DFT results

Formula & Space group & Theory & Mean interband ε2 from 800 to 2500 nm \\
\hline
rhombohedral Y8Si3AsTe3 & No. 166 & r²SCAN+rVV10 & 11 \\
Ti4Cu3Au & P4mm & r2SCAN & 24 \\
Ta2Co2Au & P4/mbm & r2SCAN & 31 \\
monoclinic Th4OsRhTe2 & No. 10 & r²SCAN+rVV10 & 18 \\